Simulation summary

C diffusion along the Σ7(321)[-111] STGB in fcc Au by RPBE (remark: the same calculation in r2SCAN missed its lab check) => ΔE_sub of C relative to the most stable C state there 0.28 eV, interstitial C energy relative to the most stable C site there 0.00 eV